{"compound": "CrRbSe2", "space_group": "No. 166", "method": "DFT (PBEsol)", "hole mass (harmonic mean over directions) [m_e]": 1.668, "shear modulus (Hill average) [GPa]": 29.04, "Young's modulus (Hill average) [GPa]": 72.83, "elastic constant C11 [GPa]": 93.87, "elastic constant C12 [GPa]": 25.92, "elastic constant C13 [GPa]": 29.64}
{"compound": "GaPt4Zn3", "space_group": "No. 139", "system": "(100) surface, 6.0 Å thin film", "method": "HSE06 hybrid DFT", "density of states within about 0.2 eV of the Fermi level [states/eV per atom]": 0.273}
{"compound": "PtS6Ta2", "space_group": "No. 12", "system": "2D form, 1-layer slab", "method": "HSE06+D3(BJ)", "work function [eV]": 5.74}
{"compound": "MgO4Ru", "space_group": "No. 13", "system": "(001) surface, 10.1 Å thin film", "method": "r2SCAN meta-GGA", "surface energy [J/m2]": 1.14}
{"compound": "C6Si5Sn", "space_group": "No. 8", "system": "indium replacing silicon (site 2 of 5), 1-in-15 replacement", "method": "r2SCAN meta-GGA", "lattice constant a [Å]": 11.85, "lattice constant b [Å]": 3.163, "lattice constant c [Å]": 7.632, "mean distance from the doped site to its 4 nearest neighbours [Å]": 2.181, "change in volume per atom [%]": 2.551}
{"compound": "LaIrGe", "space_group": "P63/mmc", "system": "(11-20) surface, 4.3 Å film", "method": "r2SCAN meta-GGA", "remark": "doubtful", "work function [eV]": 3.26}
{"compound": "MoPt2Si3", "space_group": "No. 26", "method": "DFT (PBEsol)", "density of states within about 0.4 eV of the Fermi level [states/eV per atom]": 0.214}
{"compound": "AgAu2Zn", "space_group": "No. 123", "method": "r2SCAN meta-GGA", "lattice constant a [Å]": 3.022, "lattice constant c [Å]": 7.231}